Computed values

According to r2SCAN, K (space group Im-3m, No. 229) (r2SCAN-optimized geometry) has a ρλ at constant λ of 22.9 ×10⁻¹⁶ Ω m².
At the r2SCAN level, TaH2 (space group Fm-3m) (r2SCAN structure) shows a ρλ at constant λ of 7.35 ×10⁻¹⁶ Ω m².
According to LAK, η-Nb3Ni2Si (r2SCAN-optimized geometry) has a ρλ at constant λ of 28.7 ×10⁻¹⁶ Ω m².
According to LAK, CaPt5 (space group P6/mmm) (r2SCAN structure) has an a-axis ρ₀λ figure of merit in the constant-mean-free-path approximation of 14.6 ×10⁻¹⁶ Ω m², a resistivity–mean free path product for transport along c, constant-λ approximation of 8.56 ×10⁻¹⁶ Ω m² and a resistivity scaling figure of merit ρλ (constant-λ approximation, from orientation-averaged σ) of 11.8 ×10⁻¹⁶ Ω m².
At the r2SCAN level, the Mg-Au compound Mg3Au (space group P63cm, No. 185) (r2SCAN-optimized geometry) shows an a-axis ρ₀λ figure of merit in the constant-mean-free-path approximation of 14.9 ×10⁻¹⁶ Ω m², a resistivity–mean free path product for transport along c, constant-λ approximation of 20.1 ×10⁻¹⁶ Ω m² and a resistivity scaling figure of merit ρλ (constant-λ approximation, from orientation-averaged σ) of 16.3 ×10⁻¹⁶ Ω m².
According to r²SCAN + SOC, La4C2Cl5 (space group Immm, No. 71) (r2SCAN-relaxed structure, a < b < c) (remark: without dispersion, so weakly bound layers or chains may lie too far apart) has an a-axis ρ₀λ figure of merit in the constant-mean-free-path approximation of 24.7 ×10⁻¹⁶ Ω m², a ρ₀λ product along b (constant mean free path approximation) of 222 ×10⁻¹⁶ Ω m², a resistivity–mean free path product for transport along c, constant-λ approximation of 3300 ×10⁻¹⁶ Ω m² and a resistivity scaling figure of merit ρλ (constant-λ approximation, from orientation-averaged σ) of 66.2 ×10⁻¹⁶ Ω m².
At the HSE06 level, the Lu-Ag-Sn compound LuAgSn (space group P63mc, No. 186) (r2SCAN-optimized geometry) shows an a-axis ρ₀λ figure of merit in the constant-mean-free-path approximation of 52.6 ×10⁻¹⁶ Ω m², a resistivity–mean free path product for transport along c, constant-λ approximation of 121 ×10⁻¹⁶ Ω m² and a resistivity scaling figure of merit ρλ (constant-λ approximation, from orientation-averaged σ) of 64.9 ×10⁻¹⁶ Ω m².
According to r²SCAN + SOC, Ta5Ge3B (space group P63/mcm) (r2SCAN structure) has an a-axis ρ₀λ figure of merit in the constant-mean-free-path approximation of 22.4 ×10⁻¹⁶ Ω m², a resistivity–mean free path product for transport along c, constant-λ approximation of 13.8 ×10⁻¹⁶ Ω m² and a resistivity scaling figure of merit ρλ (constant-λ approximation, from orientation-averaged σ) of 18.5 ×10⁻¹⁶ Ω m².